Calculated properties

gas-phase reaction Al(NEtMe)3 + H2S → Al(NEtMe)2(SH) + HNEtMe
functional: transition-state theory on PBE0-D3(BJ)
remark: not checked against measurements; the reactants first form a complex; the barrier from the reactants' complex may be much higher
log10 of the pseudo-first-order rate constant in s⁻¹ at 100 Pa of co-reactant and 200 °C: 4.6
log10 of the pseudo-first-order rate constant in s⁻¹ at 100 Pa of co-reactant and 300 °C: 4.1
log10 of the pseudo-first-order rate constant in s⁻¹ at 100 Pa of co-reactant and 400 °C: 3.8

aqueous reaction of HF with Si(NH2)2F–NHSiH3 (a molecular model of silicon nitride) to cleave the Si–N linkage, 1 further explicit water, etchant at 1 mol/L, associative path
functional: ωB97M-V/C-PCM//B3LYP-D4
remark: this method missed its lab check
Gibbs free energy of association of the separated reactants into the reactant complex at 25 °C: 25.0 kJ/mol
Gibbs free energy of the first transition state (Si-F bond formation) relative to the separated reactants at 25 °C: 38.8 kJ/mol
ΔG(INT1, adduct) at 25 °C relative to separated reactants: -48.7 kJ/mol
G(TS2, 2 H transfers) − G(separated reactants) at 25 °C: 35.3 kJ/mol
relative free energy at 25 °C of the adduct formed as the second intermediate, with the sum of the isolated reactants set to zero: -11.9 kJ/mol
relative Gibbs energy of TS3 (Si-N scission, 25 °C, separated reactants = 0): -12.7 kJ/mol

amorphous InGaZnO4, Zn atom (with a share of the trapped electrons; neighbours O at 1.99, 2.02 and 2.03 Å; nearest metal In at 2.55 Å; 5.51 Å from the defect) at interstitial H (charge -1; as a hydroxyl; nearest metals Zn at 2.5 Å, Ga at 2.6 Å, Ga at 2.6 Å, Zn at 2.7 Å and In at 3.0 Å)
functional: r2SCAN ΔSCF
remark: not checked against measurements; a learned potential made the glass; it may ionize in a larger cell; metals trap two of the electrons, and in HSE06 such forms are almost never as stable as charge +1; includes a lasting rearrangement of the glass; without the cell's charged background, about 0.2 eV higher per unit of positive charge
Zn 2p binding energy relative to the average for zinc in the defect-free film: -0.05 eV

Al [Fm-3m, #225], cleavage fracture on a (111) plane decorated with Cr_Al substitutional defects, Cr areal density 3.63 nm⁻², i.e. 1 per 4 in-plane primitive cells, uncharged cell, interlayer spacing 2.30 Å at the cut
functional: r²SCAN
largest site magnetic moment with the two halves pulled rigidly apart by 2.2 Å: 3.16 μ_B
max. atomic magnetic moment (rigid cleavage, fully separated): 3.17 μ_B

alpha-Al2O3 [R-3c, #167], point defect Os_Al, total magnetic moment 2 μB for q = +1 and 1 μB for q = 0
functional: HSE06 + one-dimensional multiphonon theory
remark: from an extrapolated curve; other routes probably dominate; such values missed their lab check badly, and real capture can be far faster
direct non-radiative multiphonon capture cross-section for holes at 300 K, defect initially in charge state 0: 1.4e-24 cm²
direct non-radiative multiphonon capture cross-section for holes at 150 K, defect initially in charge state 0: 1e-24 cm²
direct non-radiative multiphonon capture cross-section for holes at 450 K, defect initially in charge state 0: 4.3e-24 cm²
nonradiative hole capture coefficient at 300 K, direct multiphonon emission, for a centre initially in charge state 0: 1.1e-17 cm³/s
E_a of the hole-capture cross-section σ_p(T) around 300 K (initial charge state q = 0): 0.04 eV

bare Ru(0001), reaction [C4H11O3P]* + Ru(PhEt)(Et-chd) → [C4H11O3P]Ru(PhEt)* + Et-chd (Ru(PhEt)(Et-chd) = (1-ethyl-1,4-cyclohexadiene)(ethylbenzene)ruthenium) at a full inhibitor layer of butylphosphonic acid (bound by BuPO3H2 → PC4H10O3* + ½ H2; 5.7 per nm²), 1.57 nm² cell, gas at 10 Pa
functional: transition-state theory on optB88-vdW//r2SCAN+rVV10
remark: not checked against measurements; crowded by its periodic images; from a constrained structure, not a true saddle; its electronic state is in doubt; the final products' energy is unknown; the reference layer relaxed to a lower form; with estimated vibrations
lg(r_net / s⁻¹) per site, competing pathways excluded, T = 150 °C: -71.0
lg(r_net / s⁻¹) per site, competing pathways excluded, T = 250 °C: -57.5
lg(r_net / s⁻¹) per site, competing pathways excluded, T = 350 °C: -48.3

HfSiO4 [I4_1/amd, #141], point defect V_Hf, charge -1, spin 1/2, about C1 symmetry, nucleus: Hf with 8 O at 2.10 to 2.26 Å, 4.55 Å from the atom with the most spin
functional: r2SCAN on HSE06 geometries
remark: this charge is never the stable one
local spin population from Voronoi analysis: -0.001 electrons

gas-phase reaction BCl2(OiPr) → BCl(OiPr) + Cl
functional: r2SCAN-D4//PBE0-D3(BJ)
remark: not checked against measurements
ΔH_diss(298 K) of the bond: 488.5 kJ/mol